DFT results

formula & case & theory & remark & result \\
\hline
CH3CCH3* decomposition to CH3CCH2* + H* on the Si termination of C49-TiSi2(021) in the a < c < b cell setting & - & optB88-vdW//rev-vdW-DF2 & the same calculation in rev-vdW-DF2 missed its lab check & activation barrier from the adsorbed reactant 0.55 eV \\
breakup of surface-bound CHOH into an adsorbed HCO fragment and one hydrogen adatom on the scandium/silicon-terminated (010) face of ScSi (c the shortest axis, b the longest) & - & r2SCAN+rVV10//rev-vdW-DF2 & the same calculation in rev-vdW-DF2 missed its lab check; the program warned about an electronic state & activation barrier from the adsorbed reactant 0.67 eV \\
reaction Mo((CH3)3CN)2(N(CH3)2)2* → Mo((CH3)3CN)2(CH3NCH2)(N(CH3)2)* + H* on Si-terminated Mo3Si(110) & - & RPBE//rev-vdW-DF2 & the reactant is unbound in this method, so this means little & activation barrier from the adsorbed reactant 0.85 eV \\
C2H2* → 2 CH* on I-precovered Rh(111) (4.0 I/nm²) & surface cell area 1.01 nm² & optB88-vdW//rev-vdW-DF2 & the same calculation in rev-vdW-DF2 missed its lab check on clean surfaces' barriers; only an estimate, as no saddle converged & activation barrier from the adsorbed reactant 0.57 eV; reverse activation barrier from the separately adsorbed products 0.97 eV \\
AlH(CH3)2Br* → AlH(CH3)Br* + CH3* on Al-terminated Al3Ti(110) & - & rev-vdW-DF2 & this method missed its lab check; the saddle is mainly another motion than the bond's breaking & activation barrier from the adsorbed reactant 0.24 eV \\
reaction Al(C2H5)2(Cp)* → Al(C2H5)(Cp)* + C2H5* on Al/Ni-terminated NiAl(110) & - & RPBE//rev-vdW-DF2 & the reactant is unbound in this method, so this means little & activation barrier from the adsorbed reactant 0.04 eV \\
the reaction CNH* → NH* + C* on Al-terminated γ-TiAl(110) & - & optB88-vdW//rev-vdW-DF2 & the same calculation in rev-vdW-DF2 missed its lab check & activation barrier from the adsorbed reactant 0.60 eV \\
reaction Mo((CH3)3CN)2(N(CH3)2)2* → Mo((CH3)3CN)(N(CH3)2)2* + (CH3)3CN* on Mo(110) precovered with 9.1 NH per nm² & surface cell area 1.75 nm² & optB88-vdW//rev-vdW-DF2 & the same calculation in rev-vdW-DF2 missed its lab check on clean surfaces' barriers; it may split as it lands; the layer rearranges into a higher form than its reference, and a lower one may exist & activation barrier from the adsorbed reactant 1.60 eV \\
the reaction SiHF3* → SiHF2* + F* on Si-terminated tetragonal MoSi2(112) & - & rev-vdW-DF2 & this method missed its lab check & activation barrier from the adsorbed reactant 0.80 eV; energy of the transition state relative to the gas-phase reactant 0.56 eV \\
NCCN(a) → 2 CN(a) over Ir(211) & - & r2SCAN+rVV10//rev-vdW-DF2 & the same calculation in rev-vdW-DF2 missed its lab check & activation barrier from the adsorbed reactant 0.50 eV \\
the reaction CH3CHCH* → CH2CHCH* + H* on Al-terminated θ-CuAl2(001) & - & RPBE//rev-vdW-DF2 & - & activation barrier from the adsorbed reactant 1.29 eV \\
the reaction CH3CH2CH3* → CH3CH2CH2* + H* on Co/Si-terminated CoSi(100) & - & RPBE//rev-vdW-DF2 & the reactant is unbound in this method, so this means little & activation barrier from the adsorbed reactant 0.89 eV \\
the reaction SiBr3CH3* → SiBr3* + CH3* on W(110) & - & rev-vdW-DF2 & this method missed its lab check; the path may rise further; only an estimate, as no saddle converged; further bonds break past the saddle & activation barrier from the adsorbed reactant 0.13 eV; energy of the transition state relative to the gas-phase reactant -0.81 eV \\
CH2N* -> CH2* + N* on IrSi(011) with Si termination, in the b < a < c setting & - & RPBE//rev-vdW-DF2 & - & activation barrier from the adsorbed reactant 2.18 eV \\
surface reaction RuO(ads) → Ru(ads) + O(ads) on Ru(10-15) & - & optB88-vdW//rev-vdW-DF2 & the same calculation in rev-vdW-DF2 missed its lab check & activation barrier from the adsorbed reactant 0.76 eV \\
the reaction Ru(tmm)(CO)3* → Ru(CH2C(CH)CH2)(CO)3* + H* on Ru/Si-terminated CsCl-type RuSi(110) & tmm: trimethylenemethane & r2SCAN+rVV10//rev-vdW-DF2 & the same calculation in rev-vdW-DF2 missed its lab check; the barrier may be too low, as DFT didn't follow the whole path & activation barrier from the adsorbed reactant 0.97 eV; energy of the transition state relative to the gas-phase reactant 0.35 eV \\